First-principles data

Within r²SCAN with a full core hole, an O atom (neighbours In at 2.05 Å (which has 5 O), Zn at 2.16 Å (5 O), In at 2.28 Å (6 O), In at 2.29 Å (6 O)) in amorphous In-Ga-Zn-O (In:Ga:Zn = 2:1:3) (defect-free, melt-quenched sample 6, broadened by 1 eV, energy scale aligned to the experimental peak of ZnO) (remark: such values missed their lab check; a learned potential made the glass) is found to have an oxygen K-edge photoabsorption onset (defined by σ reaching 0.25 Mb) of 531.13 eV, a centroid energy of the O K-edge absorption spectrum between 528 and 548 eV of 538.06 eV, an O K-edge XAS peak position (1st of 2 peaks) of 532.9 eV and an absorption peak position E_peak at the O K edge (peak 2 of 2) of 539.9 eV.
An O atom (neighbours Ga at 1.91 Å (which has 5 O), In at 2.08 Å (5 O), In at 2.13 Å (5 O)) in amorphous oxide of In and Ga in the atomic ratio 1:1 (defect-free, melt-quenched sample 5, broadened by 1 eV, energy scale aligned to the experimental peak of ZnO) was studied in LAK with a full core hole on r²SCAN geometries (remark: such values missed their lab check; a learned potential made the glass), where its oxygen K-edge photoabsorption onset (defined by σ reaching 0.25 Mb) equals 531.44 eV, its centroid energy of the O K-edge absorption spectrum between 528 and 548 eV equals 538.54 eV, its O K-edge XAS peak position (1st of 3 peaks) equals 533.4 eV, its absorption peak position E_peak at the O K edge (peak 2 of 3) equals 535.8 eV and its position of the 3rd of 3 oxygen K-edge X-ray absorption peaks equals 540.9 eV.
An O atom (neighbours Zn at 2.06 Å (which has 5 O), In at 2.15 Å (5 O), In at 2.24 Å (6 O), In at 2.40 Å (5 O); 3.84 Å from the defect) at an O vacancy (charge 0; the missing O was bonded to 4 In; nearest metals In at 1.8 Å, In at 2.0 Å, In at 2.8 Å, In at 2.8 Å and In at 3.7 Å) in amorphous oxide of In and Zn in the atomic ratio 5:1 (broadening = 1 eV, energy calibrated to expt. ZnO peak) was studied in LAK with a full core hole on r²SCAN geometries (remark: such values missed their lab check; a learned potential made the glass; the structure isn't a minimum in HSE06; it may ionize in a larger cell; includes a lasting rearrangement of the glass), where its oxygen K-edge photoabsorption onset (defined by σ reaching 0.25 Mb) equals 531.29 eV, its centroid energy of the O K-edge absorption spectrum between 528 and 548 eV equals 538.24 eV, its O K-edge XAS peak position (1st of 3 peaks) equals 532.7 eV, its absorption peak position E_peak at the O K edge (peak 2 of 3) equals 534.2 eV and its position of the 3rd of 3 oxygen K-edge X-ray absorption peaks equals 535.9 eV.
Within r²SCAN with half a core hole, an O atom (neighbours Ga at 1.91 Å (which has 3 O), Zn at 2.11 Å (4 O), In at 2.12 Å (5 O), In at 2.31 Å (6 O); 2.36 Å from the defect) at an O vacancy (charge 0; the missing O was bonded to 1 In, 1 Ga and 1 Zn; nearest metals Ga at 1.4 Å, In at 1.8 Å, Zn at 2.4 Å, Zn at 3.2 Å and Zn at 3.3 Å) in amorphous In-Ga-Zn oxide (In:Ga:Zn = 1:1:2) (1 eV broadening, energy scale calibrated to ZnO's measured peak) (remark: such values missed their lab check; a learned potential made the glass) is found to have an oxygen K-edge photoabsorption onset (defined by σ reaching 0.25 Mb) of 531.04 eV, a centroid energy of the O K-edge absorption spectrum between 528 and 548 eV of 538.75 eV, an O K-edge XAS peak position (1st of 4 peaks) of 532.4 eV, an absorption peak position E_peak at the O K edge (peak 2 of 4) of 536.8 eV, a position of the 3rd of 4 oxygen K-edge X-ray absorption peaks of 538.7 eV and an E_peak (O K-edge XAS, peak 4 of 4) of 544.8 eV.
Within LAK with a full core hole on r²SCAN geometries, an O atom (neighbours Ga at 1.80 Å (which has 4 O), Ga at 1.81 Å (4 O)) in amorphous In-Ga-Zn-O (In:Ga:Zn = 1:4:1) (quench 4, defect-free, rearranged to lower energy, 1 eV broadening, energies calibrated to expt. ZnO peak) (remark: such values missed their lab check; a learned potential made the glass) is found to have an oxygen K-edge photoabsorption onset (defined by σ reaching 0.25 Mb) of 532.01 eV, a centroid energy of the O K-edge absorption spectrum between 528 and 548 eV of 538.42 eV, an O K-edge XAS peak position (1st of 3 peaks) of 534.6 eV, an absorption peak position E_peak at the O K edge (peak 2 of 3) of 537.6 eV and a position of the 3rd of 3 oxygen K-edge X-ray absorption peaks of 543.4 eV.
Within r²SCAN with half a core hole, the mean spectrum of 64 random O atoms in amorphous In-Ga-Zn-O (In:Ga:Zn = 2:3:1) (without defects, with a broadening of 1 eV, energy calibration based on the measured peak position of ZnO) (remark: such values missed their lab check; a learned potential made the glass) is found to have an oxygen K-edge photoabsorption onset (defined by σ reaching 0.25 Mb) of 532.07 eV, a centroid energy of the O K-edge absorption spectrum between 528 and 548 eV of 538.91 eV and an O K-edge XAS peak position (only peak) of 537.5 eV.
An O atom (neighbours Ga at 1.78 Å (which has 4 O), Ga at 1.79 Å (4 O); 3.26 Å from the defect) at an O vacancy (charge 0; the missing O was bonded to 1 In and 2 Ga; nearest metals Ga at 1.4 Å, In at 2.0 Å, Ga at 2.7 Å, Ga at 2.9 Å and Ga at 3.3 Å) in amorphous oxide of In and Ga in the atomic ratio 1:5 (broadening = 1 eV, energy calibrated to expt. ZnO peak) was studied in r²SCAN with half a core hole (remark: such values missed their lab check; a learned potential made the glass), where its oxygen K-edge photoabsorption onset (defined by σ reaching 0.25 Mb) equals 531.87 eV, its centroid energy of the O K-edge absorption spectrum between 528 and 548 eV equals 538.98 eV, its O K-edge XAS peak position (1st of 2 peaks) equals 535.8 eV and its absorption peak position E_peak at the O K edge (peak 2 of 2) equals 544.3 eV.
An O atom (neighbours Ga at 1.81 Å (which has 4 O), Ga at 1.84 Å (4 O), Zn at 2.04 Å (4 O)) in amorphous Ga-Zn oxide (Ga:Zn = 2:1) (defect-free, quenched sample 1, 1 eV broadening, energy scale calibrated to ZnO's measured peak) was studied in r²SCAN with half a core hole (remark: such values missed their lab check; a learned potential made the glass), where its oxygen K-edge photoabsorption onset (defined by σ reaching 0.25 Mb) equals 532.81 eV, its centroid energy of the O K-edge absorption spectrum between 528 and 548 eV equals 539.06 eV, its O K-edge XAS peak position (1st of 2 peaks) equals 535.8 eV and its absorption peak position E_peak at the O K edge (peak 2 of 2) equals 543.3 eV.